DFT results

[r2SCAN+rVV10] BaTl4Te7 (C2, #5): mean atomic volume = 36 Å³ per atom
[r2SCAN meta-GGA] Ir2ZrY4 (C2/c, #15), (510) surface plane: surface energy γ = 1.2 J/m^2
[DFT-LDA] PbAs (P63/mmc, #194): ρ = 9.24 g/cm³, signed distance to the hull of all other phases (positive above) = 109 meV atom⁻¹, DOS at the Fermi level = 0.38 per eV per atom
[Boltzmann equation in r2SCAN] CuCeS2 (P21/c, #14) (remark: without scattering by spins): r2SCAN anisotropy ratio (max/min) of the lattice thermal conductivity κ_L at 300 K = 1, κ_lat along the lowest-conductivity axis (T = 300 K, r²SCAN) = 1.08 W m-1 K-1, direction-averaged lattice contribution to the thermal conductivity at 300 K from Boltzmann transport theory at the r2SCAN level = 1.10 W m-1 K-1
[optB86b-vdW] ReB2 (R-3m): heat of formation = -0.4 eV per atom
[vdW-DF3-opt2] Sn3Sb2Te2 (R-3m, #166): mean atomic volume = 30 Å³ per atom
[r2SCAN meta-GGA] SnCuYSe3 (R3m, #160): bulk elastic modulus = 59 GPa
[r2SCAN+rVV10] Ca7Sr4Li2Si4S14 (P-3m1, #164): shear modulus G = 37 GPa, Young's modulus = 92 GPa
[r2SCAN meta-GGA] HgMg2Se3 (P3m1, #156), (01-14) surface plane: surface energy γ = 0.4 J/m^2
[r2SCAN meta-GGA] ZnCaO2 (P3m1, #156): shear modulus G = 42 GPa, Young's modulus = 112 GPa
[r2SCAN meta-GGA] Zn2Cu4Sr (Pnma, #62), (110) surface plane: surface energy γ = 0.9 J/m^2
[a photodiode's simulation (drift-diffusion, with HSE06's gap and AMSET on r2SCAN's bands)] ordered Sn0.5Ge0.5Se0.5S0.5 (P21/m, #11), wavelength: 670, thickness: 2500, diameter: 30, bias: 5, gap: HSE06, bands: semilocal: PD bandwidth = 4.79 GHz, quantum efficiency η at λ = 670 nm = 100 %, product of 3 dB bandwidth and QE = 4.79 GHz, saturation photocurrent density = 567.7 A/cm²